CdSiTe<sub>3</sub> (space group #136) was studied in r2SCAN+rVV10, where its ΔE<sub>f</sub> equals -0.23 eV/atom.